## 4H-SiC (space group P63mc), B on C's site next to F on C's site, 4H polytype, charge +1, spin 1/2, on the quasi-cubic site of C and the quasi-cubic site of C, about C1 symmetry, nucleus: F with 2 Si at 1.84 to 1.86 Å, part of the defect, 2.54 Å from the atom with the most spin
HSE06 results
remark: this charge is never the stable one; in a test radical the isotropic part was over 25% off the all-electron value
¹⁹F principal hyperfine coupling constant (smallest in magnitude): 1454 MHz
principal fluorine-19 hyperfine coupling of intermediate magnitude: 1457 MHz
principal value of A(¹⁹F) with the largest magnitude: 1629 MHz
A$_{FC}$^core(¹⁹F): -7.05 MHz

## Ti(C$_{6}$H$_{6}$)$_{2}$* on Al-terminated Al$_{3}$Ti(110)
detailed balance with unit sticking on optB88-vdW//rev-vdW-DF2 results
remark: the same calculation in rev-vdW-DF2 missed its lab check on binding energies
desorption rate constant at 200 °C, log10(k/s⁻¹): 8.3
desorption rate constant at 300 °C, log10(k/s⁻¹): 9.7
desorption rate constant at 400 °C, log10(k/s⁻¹): 10.7

## amorphous In-Ga-Zn oxide (In:Ga:Zn = 5:1:3), In atom (neighbours O at 2.12, 2.19, 2.21, 2.26 and 2.26 Å; nearest metal In at 3.11 Å; 2.02 Å from the defect) with the most spin in its sphere at an O vacancy (charge +1; the missing O was bonded to 4 In; nearest metals In at 2.0 Å, In at 2.0 Å, In at 2.3 Å, In at 3.6 Å and In at 3.7 Å)
LAK on r²SCAN geometries results
remark: a learned potential made the glass; it may ionize in a larger cell; this form is never the stable one in HSE06
integrated s spin density within the atom's PAW sphere: 0.051 electrons
p spin population ρ$_{p}$ inside the atom's PAW sphere: 0.042 electrons
local d spin magnetization in the PAW sphere: 0.007 electrons

## reduced-density amorphous InGaZnO$_{4}$ (ρ = 5.53 g cm⁻³), H atom (neighbours Zn at 1.64 Å (which has 1 O), Ga at 1.70 Å (3 O); nearest O at 2.54 and 2.77 Å) at an O vacancy holding one H (charge -1; as H on metal; the missing O was bonded to 1 Ga and 2 Zn; nearest metals Zn at 1.8 Å, Zn at 2.5 Å, Ga at 2.7 Å, Zn at 3.4 Å and Ga at 3.8 Å)
r²SCAN results
remark: such values missed their lab check, which had only other elements; a learned potential made the glass; metals trap two of the electrons, and in HSE06 such forms are almost never as stable as charge +1
²H C_Q: 0.057 MHz
quadrupolar asymmetry parameter η$_{Q}$: 0.71

## breakdown of Rh(CH3)Cl2 already adsorbed on Al/Rh-terminated RhAl(110) into RhCl2* and CH3*
RPBE//rev-vdW-DF2 results
activation energy from the adsorbed reactant: 0.88 eV

## C (interstitial) at the (110) NiAl // (0001) Ru coincidence interface, area per solute 0.93 nm², surface cell ratio 8:15, relative rotation 30°, residual Ru strain -0.2% / -2.2%
RPBE results
remark: not checked against measurements; an idealized interface, with no sites tried inside the Ru
most negative segregation energy from an interstitial site in bulk NiAl (negative if segregation is favoured): -2.21 eV

## H at the Σ11 (113)[1-10] symmetric tilt grain boundary in fcc Al, interstitial, 7.56 solute atoms per nm²
PBEsol + Landauer transport results
remark: the same calculation in r2SCAN missed its lab check on pure metals' clean boundaries; may not be converged
excess specific resistance relative to the clean boundary: 0.082 fΩ m²
Sharvin-corrected specific resistance: 0.372 fΩ m²
average reflection probability R: 36.1 %
areal Landauer conductance: 0.9699 ×10¹⁵ S/m²

## rhodium silicide (space group Pnma, orthorhombic), unsupported nanowire of diameter 0.47 nm with its axis along [001], made, 8 atoms per unit cell, composition Rh$_{4}$Si$_{4}$
PBEsol on rescaled r²SCAN geometries results
remark: partly reconstructed from the ideal cut
broadened density of states at the Fermi level (E$_{F}$ in the band gap): 0.0295 states/(eV atom)

## 180° domain wall on (100) in ferroelectric orthorhombic Pca2_1 HfO$_{2}$ with Al substituted for Hf at the wall, with the tetragonal pattern reversed and the polar layers in register, charge -1, defect at (0, 0, 0) of the non-polar parent's cell, one defect per 51 Å² of wall
r²SCAN+rVV10 results
remark: not checked against measurements; the wall slides freely from some places; the wall is held partway through a step, so it depends on the defects' spacing; uncorrected for its images' field, which can attract the wall
defect binding energy at the domain wall, where positive values favour binding: 0.297 eV

## gas-phase dissociative ionization e⁻ + ZnMe(OPh) → ZnMe⁺ + OPh + 2 e⁻
r²SCAN-D4//ωB97X-D3(BJ) results
remark: not checked against measurements
thermochemical threshold at 0 K: 10.48 eV

## silicon (100)-(2×1) with a single chlorine on each dimer atom, etch step (*Ge)2(*GeCl)SiCl + Cl(g) → (*Ge)2SiCl2 + *GeCl• (Cl• breaking the Si-Ge dimer bond, from the Si side; Ge in place of three of the site's Si neighbours), 1.18 nm² supercell
HSE06-D3(BJ)//r²SCAN+rVV10 results
remark: not checked against measurements; other bonds change too; without the halogen atom's spin-orbit coupling
reaction energy referenced to the separated reactants: -1.69 eV

## rock salt AlN with Mg on 4.17% of the cation sites and Si on 4.17% of the cation sites, stress-free, one quasi-random Al44Mg2Si2N48 cell
r²SCAN+rVV10 results
effective coordination of Al atoms: 6.0
average bond length l$_{av}$ of Al: 2.017 Å
effective coordination of Si atoms: 6.0
average bond length l$_{av}$ of Si: 1.937 Å
effective coordination of Mg atoms: 6.0
average bond length l$_{av}$ of Mg: 2.099 Å